compound	case	method	remark	result
a-SiO2 with CH3 bonded to surface Si at 4.1 groups/nm²	Ga atom (in C2H6Ga; bonded to 2 C, and to O of the surface) of reacted GaMe3 (split into C2H6Ga (on O) and CH3 (on Si)), θ = 0.69 nm⁻²	r²SCAN+rVV10	one small patch, and a learned potential made the glass; other products may be lower	distance from Ga to its nearest bonded C neighbour 1.94 Å; longest Ga–C bond length 1.95 Å; adsorbate–substrate bond distance d(Ga–O) 1.81 Å; height relative to the topmost heavy atom of the surface before adsorption 1.1 Å
bare AlN (10-10) substrate	Ga atom (bonded to 3 C, and to N of the surface) of intact adsorbed GaMe3, θ = 1.08 nm⁻²	r²SCAN+rVV10	partly dissociated, with a bond stretched by over 18%; at best metastable, as a reacted form is lower	distance from Ga to its nearest bonded C neighbour 1.96 Å; longest Ga–C bond length 2.38 Å; adsorbate–substrate bond distance d(Ga–N) 1.97 Å; height relative to the topmost heavy atom of the surface before adsorption 2.0 Å
pristine C54 TiSi2(001)	Ga atom (bonded to 3 C, and to Si and Ti of the surface) of intact adsorbed GaEt3, θ = 0.64 nm⁻²	r²SCAN+rVV10	the thin slab distorts; the surface is metastable, as it has a lower form; at best metastable, as a reacted form is lower	distance from Ga to its nearest bonded C neighbour 2.01 Å; longest Ga–C bond length 2.09 Å; adsorbate–substrate bond distance d(Ga–Si) 2.50 Å; adsorbate–substrate bond distance d(Ga–Ti) 2.92 Å; height relative to the topmost heavy atom of the surface before adsorption 2.4 Å
bare Si(100), with buckled dimers (p(2×2))	Ga atom (bonded to 3 C, and to Si of the surface) of intact adsorbed GaEt3, coverage 0.85 per nm²	r²SCAN+rVV10	at best metastable, as a reacted form is lower	distance from Ga to its nearest bonded C neighbour 2.00 Å; longest Ga–C bond length 2.04 Å; adsorbate–substrate bond distance d(Ga–Si) 2.51 Å; height relative to the topmost heavy atom of the surface before adsorption 2.2 Å
bare NiSi(010), in the setting Pnma, whose b is the shortest axis	Ga atom (bonded to 3 C, and to 2 Ni of the surface) of intact adsorbed GaEt3, coverage 0.89 per nm²	r²SCAN+rVV10	the thin slab distorts; the surface is metastable, as it has a lower form; partly dissociated, with a bond stretched by over 18%; at best metastable, as a reacted form is lower	distance from Ga to its nearest bonded C neighbour 1.99 Å; longest Ga–C bond length 2.34 Å; minimum Ga–Ni bond distance to the substrate 2.45 Å; length of the longest bond from gallium to surface nickel 2.56 Å; height relative to the topmost heavy atom of the surface before adsorption 2.2 Å
hydroxylated β-Ga2O3(010), with 5.8 terminal OH and 5.8 bridging OH per nm²	Ga atom (in C2H6Ga; bonded to 2 C, and to 2 O of the surface) of the adsorbed product of the step O-H* + GaMe3 → O-GaMe2* + CH4, coverage 0.73 per nm²	r²SCAN+rVV10	the product may have lower forms	distance from Ga to its nearest bonded C neighbour 1.96 Å; longest Ga–C bond length 1.97 Å; minimum Ga–O bond distance to the substrate 1.93 Å; length of the longest bond from gallium to surface oxygen 2.00 Å; height relative to the topmost heavy atom of the surface before adsorption 0.1 Å